{"formula": "Ag12NiIn3", "sg": "P4/mmm", "case": "+2.4% uniaxial strain along [001]", "xc": "PBEsol", "density of states within about 0.4 eV of the Fermi energy [states/eV per atom]": 0.357, "elastic strain energy [meV per atom]": 1.418, "σ (uniaxial, tension positive) [GPa]": 1.268}
{"formula": "C4H10N2O4", "sg": "Pccn", "case": "+2% biaxial strain parallel to (010)", "xc": "rVV10", "elastic strain energy [meV per atom]": 0.568, "mean in-plane normal stress in the tension-positive convention [GPa]": 0.532}
{"formula": "HfBaP2", "sg": "P4/nmm", "case": "lattice parameters set to BaTiP2 values", "xc": "HSE06", "calculated Eg [eV]": 0.0}
{"formula": "C4OS5", "sg": "Pc", "xc": "HSE06+D3", "calculated Eg [eV]": 2.4}